{"compound": "orthorhombic Cu₂S", "space_group": "Cmcm", "system": "P at the S position (P_S), 1 in every 8 substituted", "method": "r²SCAN", "ΔE_sub [eV]": 0.75}
{"compound": "trigonal ordered Si₀.₅Ge₀.₅", "space_group": "P3m1", "system": "P at the Si position (P_Si), 1 in every 18 substituted", "method": "GGA-PBEsol", "remark": "doubtful: it includes the strain energy of another functional's geometry", "ΔE_sub [eV]": 0.21}
{"compound": "Ni", "system": "Au substitutional (Au_Ni), 1 in every 27 substituted", "method": "SevenNet-l3i5 (machine-learned potential)", "ΔE_sub [eV]": 0.75}
{"compound": "CoNi3Si4", "space_group": "Pm", "system": "Fe substituting for Co, under +2% of biaxial strain in the (100) plane (on the ordered crystal's own axes), 1 in 4", "method": "r²SCAN", "remark": "doubtful: it includes the strain energy of another functional's geometry", "ΔE_sub [eV]": 0.64}
{"compound": "rhombohedral InGaAl₂O₆", "space_group": "R3", "system": "Sn at the Al position (Sn_Al) (site 2 of 2), 1 in every 8 substituted", "method": "r2SCAN+rVV10", "remark": "doubtful: it includes the strain energy of another functional's geometry", "ΔE_sub [eV]": 6.38}
{"compound": "hexagonal MoSSe", "space_group": "P-6m2", "system": "As at the Se position (As_Se) (site 2 of 2), 1 in every 12 substituted", "method": "r2SCAN+D3(BJ)", "ΔE_sub [eV]": 1.65}
{"compound": "trigonal ordered WS₁.₅Te₀.₅", "space_group": "P3m1", "system": "Br at the S position (Br_S) (site 3 of 3), 1 in every 12 substituted", "method": "PBE+D3(BJ)", "ΔE_sub [eV]": 1.82}
{"compound": "TaTi3Si4", "space_group": "Pmmm", "system": "Mg substituting for Ti (site 1 of 3), 1 in 12", "method": "GGA-PBE", "ΔE_sub [eV]": 1.67}
{"compound": "trigonal Ta₄CN", "space_group": "P-3m1", "system": "Mo at the Ta position (Mo_Ta) (next to 3 C), 1 in every 16 substituted", "method": "GGA-PBEsol", "ΔE_sub [eV]": 0.83}
{"compound": "monoclinic PdNiGeSi", "space_group": "Pm", "system": "Bi at the Ge position (Bi_Ge) (next to 2 Ge, 2 Ni and 4 Pd), 1 in every 8 substituted", "method": "PET-OMAD-S (machine-learned potential)", "ΔE_sub [eV]": 1.35}
{"compound": "D022 TiAl₃", "system": "Ge at the Al position (Ge_Al) (site 2 of 2), 1 in every 27 substituted", "method": "GGA-PBE", "remark": "doubtful: it includes the strain energy of another functional's geometry", "ΔE_sub [eV]": 0.06}
{"compound": "Ti2CO2", "space_group": "I-4m2", "system": "P substituting for C, 1 in 5", "method": "PET-OMat-S+D3(BJ) (machine-learned potential)", "ΔE_sub [eV]": -1.45}